Calculations on N$_\text{C}$ (site 2 of 4) in titanium niobium aluminum carbide (Ti$_3$Nb$_3$Al$_2$C$_4$) in P3m1 (8.33% N substitution) with GGA-PBEsol yield a lattice constant a of 3.065 angstrom, a unit cell dimension c of 18.69 angstrom, a doped-site bond distance d$_{avg}$, averaged over the 6 nearest neighbours of 2.151 angstrom and a change in average atomic volume of -0.506 %.